DFT results

ωB97X-D3(BJ) gives the gas-phase metathesis of MoF6 with SiH3N(CH3)2 to form Mo(N(CH3)2)F5 and SiH3F a new Mo–N bond length in the first product of 1.89 Å, a Mayer bond index for the Mo-N bond formed in the first product of 1.25, a Hirshfeld partial charge on the Mo atom of the first product of 1.03 e, a distance between the newly bonded Si and F atoms in the second product of 1.61 Å, a Si–F Mayer bond order in the second product (new bond) of 1.06 and a charge on the silicon centre in the second product by Hirshfeld partitioning of 0.43 e.
ωB97X-D3(BJ) gives gaseous Mo(NH2)2⁺ (quartet, cation of: diamidomolybdenum) a r(Mo-N) (center to ligand) of 1.883 Å and an angle subtended at Mo by two N atoms of 113 degrees.
ωB97X-D3(BJ) predicts that gaseous Mo(Me-amd)2 (name: bis(N,N'-dimethylacetamidinato)molybdenum) has a r(Mo-N) (center to ligand) of 2.178 Å, a θ_min(N–Mo–N) of 61 degrees and a largest angle subtended at Mo by two N atoms of 180 degrees.
ωB97X-D3(BJ) predicts that an intermediate of the gas-phase ligand exchange Mo(N(CH3)2)4 + Al(CH3)2Cl → Mo(N(CH3)2)3Cl + Al(N(CH3)2)(CH3)2 (singlet, with both the old and the new bonds) has a Mo-N bond length (bond that breaks during the reaction) of 2.16 Å, a bond order (Mayer) of the Mo–N bond broken on going from reactants to products of 0.51, an Al-Cl bond length (bond that breaks during the reaction) of 2.22 Å, a bond order (Mayer) of the Al–Cl bond broken on going from reactants to products of 0.74, a r(Mo–Cl) for the bond made in the reaction of 2.77 Å and a Mo-Cl Mayer bond order (bond formed by the reaction) of 0.43.
ωB97X-D3(BJ) gives gas-phase protolytic ligand exchange between MoCl5 and HN(CH3)2 forming Mo(N(CH3)2)Cl4 and HCl a new Mo–N bond length in the first product of 1.84 Å, a Mayer bond index for the Mo-N bond formed in the first product of 1.39, a Hirshfeld partial charge on the Mo atom of the first product of 0.70 e, a distance between the newly bonded H and Cl atoms in the second product of 1.28 Å and a H–Cl Mayer bond order in the second product (new bond) of 0.99.
ωB97X-D3(BJ) predicts that the gas-phase reaction Mo(N(CH3)2)4 + cyclo[CH2SiH2CH2SiH2] → Mo(CH2SiH2CH2SiH2N(CH3)2)(N(CH3)2)3 (second reactant: a molecular model of a carbosilane ring of two Si; surface modeled: a low-k organosilicate) has a Mo···N distance for the cleaved bond in the product of 5.29 Å, a Mayer bond index for the cleaved Mo-N bond in the product of 0.00, a distance between the newly bonded Mo and C atoms in the product of 2.12 Å, a Mayer bond order of the new Mo-C bond in the product of 0.98, a distance between the newly bonded Si and N atoms in the product of 1.73 Å and a Mayer bond order of the new Si-N bond in the product of 1.06.
ωB97X-D3(BJ) predicts that gaseous Mo(NtBu)2Me (name: bis(tert-butylimido)(methyl)molybdenum) has a r(Mo-N) (center to ligand) of 1.724 Å, a r(Mo-C) (center to ligand) of 2.130 Å, a C–Mo–N angle of 109 degrees and an angle subtended at Mo by two N atoms of 114 degrees.
ωB97X-D3(BJ) gives gaseous Mo(NtBu)2Cl2⁺ (doublet, cation of: bis(tert-butylimido)dichloromolybdenum) a r(Mo-N) (center to ligand) of 1.725 Å, a r(Mo-Cl) (center to ligand) of 2.229 Å, an angle subtended at Mo by two Cl atoms of 119 degrees, a smallest angle subtended at molybdenum by its chlorine and nitrogen neighbours of 109 degrees, a largest angle subtended at Mo by Cl and N of 110 degrees and an angle subtended at Mo by two N atoms of 98 degrees.
ωB97X-D3(BJ) gives gaseous Mo(NtBu)2H2⁻ (doublet, anion of: bis(tert-butylimido)dihydridomolybdenum) a r(Mo-N) (center to ligand) of 1.767 Å, a r(Mo-H) (center to ligand) of 1.748 Å, an angle subtended at Mo by two H atoms of 92 degrees, a H–Mo–N angle of 109 degrees and an angle subtended at Mo by two N atoms of 124 degrees.
DFT-r2SCAN predicts that the Mo_Cu-N_i pair in cubic Cu (No. 225) (supercell size: 108 sites) has a Mo–N separation in the most stable configuration found of 1.84 Å.